DFT results

A neutral Cu-on-Ni antisite in CuCoNiS4 (space group Imma) (28-atom cell, from the pure elements) was studied in OFR2 (remark: doubtful: it includes the strain energy of another functional's geometry), where its defect formation enthalpy ΔHf equals 1.2 eV.
The Ta(Nb)^0 defect in monoclinic tantalum niobium oxide TaNbO5 (space group P2/m) (28-atom cell, from the pure elements) was studied in HSE (remark: doubtful: it includes the strain energy of another functional's geometry), where its defect formation enthalpy ΔHf equals -0.8 eV.
The Va(Mo)^0 defect in orthorhombic molybdenum cobalt phosphide MoCoP (space group Pnma) (24-atom cell, from the pure elements) was studied in DFT-LDA (remark: doubtful: it includes the strain energy of another functional's geometry), where its defect formation enthalpy ΔHf equals 1.4 eV.
Within GGA-PBEsol, the Al(Ti)^0 defect in cubic Ti6Ru7Al16 intermetallic (space group Fm-3m) (29-atom cell, from the pure elements) is found to have a defect formation enthalpy ΔHf of -0.8 eV.
The Va(Au)^0 defect (5-fold site) in tetragonal La2AgAu3Sn4 intermetallic (space group P-4m2) (30-atom cell, from the pure elements) was studied in GGA-PBEsol, where its defect formation enthalpy ΔHf equals 0.8 eV.
A neutral Ta vacancy in Ta2NbRu (space group Fm-3m) (32-atom cell, from the pure elements) was studied in r²SCAN+SOC, where its defect formation enthalpy ΔHf equals 4.0 eV.
The O(i)^0 defect in monoclinic Pb6Cd2SeTe7 (space group Pm) (32-atom cell, from the pure elements) was studied in r²SCAN, where its defect formation enthalpy ΔHf equals -0.6 eV.
Within mBEEF, a neutral Cd vacancy in Cd2HgS2Te (space group Imm2) (30-atom cell, from the pure elements) (remark: doubtful: it includes the strain energy of another functional's geometry) is found to have a defect formation enthalpy ΔHf of 3.2 eV.
The Ca(Pb)^0 defect in orthorhombic calcium platinum lead oxide CaPtPb2O6 (space group Cmmm) (30-atom cell, from the pure elements) was studied in vdW-DF2 (remark: doubtful: it includes the strain energy of another functional's geometry), where its defect formation enthalpy ΔHf equals -4.0 eV.
Within GGA-PBEsol, a neutral Fe vacancy (site 1 of 4) in Fe9Pt2Ni (space group P4/mmm) (48-atom cell, from the pure elements) is found to have a defect formation enthalpy ΔHf of 1.7 eV.
Within HSE, the Al(i)^0 defect in monoclinic In3AlPAs3 (space group Pm) (32-atom cell, from the pure elements) (remark: doubtful: it includes the strain energy of another functional's geometry) is found to have a defect formation enthalpy ΔHf of 3.4 eV.
Within r²SCAN+rVV10, a neutral Sb vacancy (site 3 of 4) in La4Ni3Sb8 (space group P-4m2) (30-atom cell, from the pure elements) (remark: doubtful) is found to have a defect formation enthalpy ΔHf of 3.0 eV.
A neutral H interstitial in Na2TiGeO5 (space group P4/nmm) (36-atom cell, from the pure elements) was studied in GGA-PBEsol, where its defect formation enthalpy ΔHf equals 1.8 eV.
Within rVV10, the Va(O)^0 defect in tetragonal MgScNO (space group P4/mmm) (32-atom cell, from the pure elements) (remark: doubtful: it includes the strain energy of another functional's geometry) is found to have a defect formation enthalpy ΔHf of 6.9 eV.
Within r²SCAN, the Va(Y)^0 defect in tetragonal Y2Pd3CuGa4 intermetallic (space group P-4m2) (30-atom cell, from the pure elements) is found to have a defect formation enthalpy ΔHf of 3.9 eV.
The Va(Ru)^0 defect (site 1 of 2) in monoclinic Ru2Pt5AgAl7 intermetallic (space group Cm) (45-atom cell, from the pure elements) was studied in r²SCAN+SOC (remark: doubtful: it includes the strain energy of another functional's geometry), where its defect formation enthalpy ΔHf equals 1.2 eV.